With GGA-PBEsol, we obtain for a (100)-oriented surface of t-HfO2 (3.6 Å film) an E_vac − E_VBM of 6.10 eV.
With r²SCAN, we obtain for a Zn_{Ga} center (6-fold site) in ordered In0.5Ga0.5Sb (space group No. 8) (1 in 8) an a-axis length of 6.560 Å, a unit-cell edge length b of 5.562 Å, a cell parameter along the c axis of 11.16 Å, an average nearest-neighbor distance at the 6-coordinate dopant site of 2.879 Å and a ΔV/V (per-atom volumes) of -0.454 %.
Calculations on the (10-11) surface of Sn4As3 (space group R-3m) (3.5 Å film) with PBE+D3(BJ) yield a WF of 4.29 eV.
Calculations on Th2Cd (space group No. 140) with r2SCAN+SOC yield a density of states within about 0.4 eV of the Fermi energy of 1.037 states/eV per atom.
With DFT-LDA, we obtain for the (110) surface of potarite (PdHg) (space group P4/mmm) (12.7 Å film) a surface energy per unit area of 1.20 J/m².
Calculations on the (10-10) surface of YSc2N3 (space group P-3m1) (8.4 Å film) with DFT-LDA yield a surface energy per unit area of 3.36 J/m².
With r²SCAN, we obtain for ordered PbTe0.25Se0.75 (space group No. 221) an average volume per atom of 31.0 Å3/atom.
With GGA-PBEsol, we obtain for an Al_{Sc}⁰ center in ScGa2AlO6 (space group No. 146) (40-atom cell) an average outward displacement of the defect's nearest neighbors of -0.119 Å and a maximum host-atom displacement Δr_max of 0.164 Å.
With GGA-PBEsol, we obtain for a H_{i}⁰ center in Fe2Se3O9 (space group No. 176) (28-atom cell) (remark: not the ground state; doubtful: the moment doesn't fit the electron count, so bands are partly filled on this k-mesh) a net magnetic moment of the simulation cell (spin only) of 15.45 Bohr magnetons and a maximum spin magnetic moment on a single atom of 3.568 Bohr magnetons.
With GGA-PBE, we obtain for a Sn_{Sb} center in a sheet of ScGe2SbSe5 (1 in 4) a calculated widest gap in the density of states around E_F of 0.790 eV and a calculated occupied-unoccupied gap of 0.000 eV.
With PET-MAD-S 1.6 (machine-learned potential), we obtain for a (10-10)-oriented surface of δ-AuSn (18.8 Å film) a surface energy per unit area of 0.68 J/m².
With rVV10, we obtain for a two-dimensional crystal of ordered Hf0.5Zr0.5SeTe (space group No. 10) (1 layer) a WF of 5.05 eV.
With BLYP, we obtain for Co2ZrSi2 (space group I4/mmm) a density of states within about 0.4 eV of the Fermi energy of 0.562 states/eV per atom.
With PET-OMat-S (machine-learned potential), we obtain for a (100)-oriented surface of RuGa3 (space group No. 136) (9.6 Å film) a surface energy per unit area of 1.75 J/m².
With PBE+D3, we obtain for a (110)-oriented surface of ordered Rb0.5K0.5Cl (space group No. 123) (19.7 Å film) (remark: doubtful: it includes the strain energy of another functional's geometry) a surface energy per unit area of 0.20 J/m².
With PET-OMAD-S (machine-learned potential), we obtain for a two-dimensional crystal of In5GaSe6 a formation energy of -0.46 eV atom⁻¹.